## Ir3VU2 in P63/mmc, no. 194
DFT (r2SCAN) results
formation energy: -0.70 eV/atom

## TaSnAlO6 in Pbcn, no. 60
r2SCAN+rVV10 results
formation energy: -2.82 eV/atom

## MoMn3O6 in R3, no. 146
hybrid DFT (HSE06) results
formation energy: -1.94 eV/atom

## ScGaSb2 in Pmn21
r2SCAN+rVV10 results
formation energy: -0.52 eV/atom

## TaSc2FeS6 in R3, no. 146
r2SCAN+rVV10 results
formation energy: -1.53 eV/atom

## ZrCuLaN2 in P21/m, no. 11, treated as non-magnetic
DFT (r2SCAN) results
formation energy: -1.37 eV/atom

## Ti2SiN4 in Pbam, no. 55
DFT (r2SCAN) results
formation energy: -1.35 eV/atom

## V2SiSe5 in P-1, no. 2
r2SCAN+rVV10 results
formation energy: -0.78 eV/atom

## AlRh3O6 in R3
DFT (r2SCAN) results
formation energy: -1.47 eV/atom

## RuCu3O4 in C2/m, no. 12
DFT (r2SCAN) results
formation energy: -0.67 eV/atom

## Al2Zn2PN5 in P1, no. 1
r2SCAN+rVV10 results
formation energy: -1.05 eV/atom

## VRuO4 in I41md, no. 109
r2SCAN+U results
formation energy: -1.86 eV/atom

## V2AsSe in P-6m2, no. 187
r2SCAN+rVV10 results
formation energy: -0.80 eV/atom

## Cu2GdO4 in C2/c, no. 15
r2SCAN+U results
formation energy: -1.89 eV/atom

## W3Zn2O8 in P63mc, no. 186
r2SCANh results
formation energy: -1.98 eV/atom

## AuSnBO4 in P1
r2SCAN+rVV10 results
formation energy: -1.66 eV/atom